Calculated properties

InAl2P2Sb [Cm, #8] by PET-OMAD-S (machine-learned potential) => lowest optical-branch frequency at the BZ center (negative for an imaginary mode) 63.46 cm-1
Nb4InAlC2 [P-6m2] by PET-OMat-S (machine-learned potential) => lowest optical-branch frequency at the BZ center (negative for an imaginary mode) 75.73 cm-1